When the step from cyclo[CCCH2CH2CCHCH2CH2]* and O* (initial state) to cyclo[CCCH2CH2CHCCH2CH]* and OH* (final state) on the Ir(211) facet is calculated with optB88-vdW//rev-vdW-DF2 (remark: not checked against measurements), the energy change of the surface reaction, each species adsorbed on its own is 0.08 eV.
We ran rev-vdW-DF2//r²SCAN+rVV10 on the reaction O-[C4H12NSi]* + MoO2Cl2 → O-MoOCl2(O[C4H12NSi])* at a full inhibitor layer of bis(dimethylamino)dimethylsilane (bound by SiMe2(NMe2)2 + H* → SiC4H12N* + C2H7N; 1.8 per nm²), less one molecule per cell, on amorphous Al2O3 with 7.2 OH per nm² (1.11 nm² cell) (remark: not checked against measurements; one patch of a glass that a learned potential made; other bonds change too; the slab has a lower form) and found that its reaction energy with the products still adsorbed, referenced to the separated reactants is -0.87 eV.
We ran optB88-vdW//rev-vdW-DF2 on the surface reaction TiH(NH2)_ads → TiH_ads + NH2_ads at the N/Ti-terminated (100) surface of TiN (remark: this method puts whole depositions too far uphill) and found that its energy change of the surface reaction, each species adsorbed on its own is 1.85 eV.
When the reaction Ti(N(CH3)2)2Cl2* + SiI3* → Ti(N(CH3)2)2Cl* + SiClI3* on Si-terminated C54-TiSi2(111) is calculated with rev-vdW-DF2 (remark: this method puts whole depositions too far uphill), the energy change of the surface reaction, each species adsorbed on its own is 1.44 eV.
When the reaction CHOH* → HCO* + H* on Co/Si-terminated CoSi(100) is calculated with RPBE//rev-vdW-DF2 (remark: not checked against measurements), the energy change of the surface reaction, each species adsorbed on its own is -0.41 eV.
We ran optB88-vdW//r²SCAN+rVV10 on the reaction Hf(NMe2)4 → HfC8H24N4(H)* (in which the surface's O-H bond parts, with what it took from the surface in brackets; Hf(NMe2)4 = tetrakis(dimethylamido)hafnium) at a full inhibitor layer of CF3COOH (bound by CF3COOH + OH* → C2O2F3* + H2O; 4.2 per nm²), less one molecule per cell, on OH-terminated amorphous HfO2 (6.7 OH nm⁻²) (surface cell area 1.19 nm²) (remark: not checked against measurements; one patch of a glass that a learned potential made) and found that its reaction energy with the products still adsorbed, referenced to the separated reactants is -1.56 eV.
When the reaction ring-C6* → chain-C6* on Al/Ni-terminated NiAl(110) (chain-C6: a chain of bare carbon atoms, ring-C6: a ring of bare carbon atoms) is calculated with rev-vdW-DF2 (remark: not checked against measurements), the energy change of the surface reaction, each species adsorbed on its own is -1.20 eV.
We ran rev-vdW-DF2 on the decomposition Al(CH3)2BrCl* → Al(CH3)2Cl* + Br* over Al-terminated γ-TiAl(110) (remark: this method puts whole depositions too far uphill) and found that its energy change of the surface reaction, each species adsorbed on its own is -0.11 eV.
When SiSiSi* → Si2* + Si* on Rh(211) is calculated with r²SCAN+rVV10//rev-vdW-DF2 (remark: not checked against measurements; an adsorbate's atoms are at most weakly bonded to each other; the slab's lower magnetic state isn't used), the energy change of the surface reaction, each species adsorbed on its own is -0.28 eV.
We ran optB88-vdW//rev-vdW-DF2 on MoNF4* dissociation to MoNF3* and F* on the Mo/N termination of β-Mo2N(001) (remark: this method puts whole depositions too far uphill) and found that its energy change of the surface reaction, each species adsorbed on its own is -0.58 eV.
We ran r²SCAN+rVV10 on the reaction Mo(NtBu)2(NMe2)2 → Mo(NtBu)2(NMe2)* + NMe2* (Mo(NtBu)2(NMe2)2 = bis(tert-butylimido)bis(dimethylamido)molybdenum) at a full inhibitor layer of acetic acid (bound by AcOH → C2H3O* + O* + ½ H2; 3.9 per nm²) on bare (110) face of molybdenum (surface cell area 1.54 nm²) (remark: not checked against measurements) and found that its reaction energy with the products still adsorbed, referenced to the separated reactants is 0.64 eV.
We ran RPBE//r²SCAN+rVV10 on the reaction SiMe2(C2H4CF3)(NMe2) → SiC6H13NF3* + CH3* (SiMe2(C2H4CF3)(NMe2) = (dimethylamino)dimethyl(3,3,3-trifluoropropyl)silane) on bare W(110) (1.13 nm² cell) (remark: not checked against measurements) and found that its reaction energy from the separated reactants to the adsorbed products, with the surface annealed is -0.50 eV.
When the reaction Ru(dmpd)* + H* → Ru* + Hdmpd* on Ru(0001) (Hdmpd: 2,4-dimethyl-1,3-pentadiene, dmpd: 2,4-dimethylpentadienyl) is calculated with RPBE//rev-vdW-DF2 (remark: this method puts whole depositions too far uphill), the energy change of the surface reaction, each species adsorbed on its own is 0.42 eV.
We ran rev-vdW-DF2 on the reaction Mo(C6H6)* → Mo(cyclo[CCHCHCHCHCH])* + H* on Si-terminated tetragonal MoSi2(112) precovered with 9.7 Si per nm² (supercell area of 1.24 nm²) (remark: this method puts whole depositions too far uphill; the surface itself rearranges; the layer rearranges into a lower form than its reference; the layer has a lower arrangement that the search missed) and found that its energy change of the surface reaction, each species adsorbed on its own is 0.29 eV.
We ran RPBE//rev-vdW-DF2 on the reaction CH3C(CH3)CH3* → CH3C(CH2)CH3* + H* on Si-terminated tetragonal WSi2(112) (remark: not checked against measurements) and found that its energy change of the surface reaction, each species adsorbed on its own is 0.34 eV.
When the reaction PH2* → PH* + H* (decomposition of an adsorbed fragment; the group's H moves to a surface Ge atom that is two bonds from its site, and its P atom bonds to a surface Ge atom that is two bonds from its site) at the two atoms of one dimer (Ge-PH2 and Ge-H) on otherwise clean germanium(001)-2×1, strained by −1.5% in-plane (2.48 nm² supercell) is calculated with HSE06-D3(BJ)//r²SCAN+rVV10 (remark: not checked against measurements; a state with two lone dangling bonds may have a lower, spin-polarized form), the reaction energy ΔE is 0.60 eV.